α-CV2(110) surface, 10.6 Å film | PET-OMAD-S (machine-learned potential) | surface formation energy: 2.98 J/m^2
Sc4SiTe3 in I4/mmm | MACE-MPA-0 (machine-learned potential) | cell volume per atom: 24.5 A^3/atom
In2TeSe in Cm, sheet, 4 layers | r2SCAN+D4 | calculated minimum vertical band gap: 1.472 eV
C2N2NbZr3 in R-3m, neutral zirconium vacancy (next to 3 C and 3 N), 32-atom cell | r2SCAN meta-GGA | mean outward displacement of first-shell atoms from the defect site: 0.086 Å | maximum atomic displacement in the host lattice: 0.144 Å